DFT results

r2SCAN run on RuCaC (space group No. 129), at 3 GPa finished: density of states within about 0.2 eV of the Fermi energy = 0.458 states/eV per atom
r2SCAN run on nickeline (NiAs) (space group No. 194), -1.5% biaxial strain in the (10-10) plane finished: density of states within about 0.2 eV of the Fermi energy = 0.490 states/eV per atom, mean Fermi velocity ⟨vF⟩ = 5.959 10⁵ m/s, strain energy = 3.895 meV atom⁻¹, average in-plane normal stress (+ tensile, − compressive) = -2.975 GPa
OFR2 run on Nb6TaZr (space group No. 38) finished: density of states within about 0.2 eV of the Fermi energy = 1.533 states/eV per atom
SCAN run on D022 Pd3Nb (space group No. 139), +2.4% biaxial strain in the (001) plane finished: density of states within about 0.2 eV of the Fermi energy = 0.450 states/eV per atom, mean Fermi velocity ⟨vF⟩ = 4.641 10⁵ m/s, strain energy = 15.34 meV atom⁻¹, average in-plane normal stress (+ tensile, − compressive) = 6.521 GPa
mBEEF run on Au5Pd4 (space group No. 139) finished: density of states within about 0.2 eV of the Fermi energy = 0.529 states/eV per atom
HSE06 run on Al3Ni2CoZr2Hf (space group No. 38) finished: density of states within about 0.2 eV of the Fermi energy = 0.471 states/eV per atom
PBEsol run on In2Ga2La2O (space group No. 139) (remark: doubtful: the average over energy may be far from the value at the Fermi level itself, and can even change the other way) finished: density of states within about 0.2 eV of the Fermi energy = 0.639 states/eV per atom
PBEsol run on epsilon-Co3N, +1.6% biaxial strain in the (10-10) plane finished: density of states within about 0.2 eV of the Fermi energy = 1.215 states/eV per atom, electron spin polarization in an energy window around EF = -46.81 %, largest on-site spin moment = 0.880 μB, strain energy = 5.732 meV atom⁻¹, average in-plane normal stress (+ tensile, − compressive) = 6.089 GPa
PBEsol run on Al4Ti (space group No. 87) finished: density of states within about 0.2 eV of the Fermi energy = 0.654 states/eV per atom, G_VRH = 45.22 GPa, Young's modulus E in the Hill approximation = 117.8 GPa, single-crystal elastic constant C11 = 133.7 GPa, single-crystal elastic constant C12 = 94.45 GPa, single-crystal elastic constant C13 = 69.25 GPa
LDA run on TiTe2 (space group No. 194) finished: density of states within about 0.2 eV of the Fermi energy = 0.559 states/eV per atom
r2SCAN run on In2Al2N3Sb (space group R3m) finished: density of states within about 0.2 eV of the Fermi energy = 0.173 states/eV per atom
LDA run on Ti2Te3 (space group No. 148), -3% biaxial strain in the (10-10) plane finished: density of states within about 0.2 eV of the Fermi energy = 0.715 states/eV per atom